Calculated properties

half-Heusler SnPdTi was studied in r²SCAN with spin-orbit coupling, where its overall proportion of CBM spin polarization along one axis from r2SCAN equals 33 % and its valley splitting Δ_v of the valence band edge at the r²SCAN level equals 0.000 meV.
BiTl3Se3 (R3m) was studied in r²SCAN with spin-orbit coupling, where its overall proportion of CBM spin polarization along one axis from r2SCAN equals 50 % and its valley splitting Δ_v of the valence band edge at the r²SCAN level equals 0.000 meV.
Ag3SrBa2P3 (P-62m) was studied in r²SCAN with spin-orbit coupling, where its overall proportion of CBM spin polarization along one axis from r2SCAN equals 66 % and its valley splitting Δ_v of the valence band edge at the r²SCAN level equals 0.000 meV.
Hf2YSbO8 (P1) was studied in r²SCAN with spin-orbit coupling, where its overall proportion of CBM spin polarization along one axis from r2SCAN equals 73 % and its valley splitting Δ_v of the valence band edge at the r²SCAN level equals 0.000 meV.
Within r²SCAN with spin-orbit coupling, copper tantalum telluride (P-43m) is found to have an overall proportion of CBM spin polarization along one axis from r2SCAN of 33 % and a valley splitting Δ_v of the valence band edge at the r²SCAN level of 0.000 meV.